First-principles data

Q: What does MACE-MPA-0 (machine-learned potential) give for CuAg2Co3 [P3m1]?
A: The elastic constant C44 is 33.44 GPa, the Poisson's ratio (Hill average) is 0.333, the longitudinal speed of sound in a polycrystal is 4.557 km/s, the transverse speed of sound in a polycrystal is 2.282 km/s and the elastic Debye temperature is 318.5 K.

Task: estimate the PET-OMat-S (machine-learned potential) result for ordered CdSnS1.5Te0.5 [P3m1].
Answer: elastic constant C44 8.66 GPa

Q: What does MACE-MPA-0 (machine-learned potential) give for GaBP2 [P-4m2] (constrained to the InBP2 lattice)?
A: The elastic constant C44 is 42.44 GPa, the Poisson's ratio (Hill average) is 0.203, the longitudinal speed of sound in a polycrystal is 5.396 km/s, the transverse speed of sound in a polycrystal is 3.295 km/s and the elastic Debye temperature is 413.4 K.

Q: What does revTPSS give for ordered Sn0.25Si0.75 [P-4m2]?
A: The elastic constant C44 is 54.94 GPa, the Poisson's ratio (Hill average) is 0.247, the Vickers hardness (empirical estimate) is 6.933 GPa, the longitudinal speed of sound in a polycrystal is 6.160 km/s, the transverse speed of sound in a polycrystal is 3.573 km/s and the elastic Debye temperature is 412.6 K.

Q: What does SevenNet-0 (machine-learned potential) give for TlIn3As4 [P3m1]?
A: The elastic constant C44 is 13.64 GPa.

Task: estimate the PET-OMat-S (machine-learned potential) result for IrCoPt2Si8 [R3m].
Answer: elastic constant C44 22.33 GPa

Q: What does MACE-MPA-0 (machine-learned potential) give for Ca2AlTaO6 [P4/mmm]?
A: The elastic constant C44 is 78.56 GPa.

Q: What does GGA-PBEsol give for ordered InP0.25As0.5Sb0.25 [P3m1]?
A: The elastic constant C44 is 20.21 GPa, the Poisson's ratio (Hill average) is 0.307, the Vickers hardness (empirical estimate) is 3.555 GPa, the longitudinal speed of sound in a polycrystal is 3.940 km/s, the transverse speed of sound in a polycrystal is 2.079 km/s and the elastic Debye temperature is 225.2 K.

Q: What does PET-OMat-S (machine-learned potential) give for Ni2SmSi3 [P6/mmm]?
A: The elastic constant C44 is 61.78 GPa.

Task: estimate the rVV10 result for tsumoite (BiTe).
Answer: elastic constant C44 26.22 GPa and Poisson's ratio (Hill average) 0.266

Q: What does PET-MAD-S 1.6 (machine-learned potential) give for Ga3InSb4 [P3m1]?
A: The elastic constant C44 is 21.92 GPa.

Q: What does PET-OMat-S (machine-learned potential) give for Al2NbTi [P4/mmm]?
A: The elastic constant C44 is 106.1 GPa, the Poisson's ratio (Hill average) is 0.300, the longitudinal speed of sound in a polycrystal is 6.421 km/s, the transverse speed of sound in a polycrystal is 3.433 km/s and the elastic Debye temperature is 447.5 K.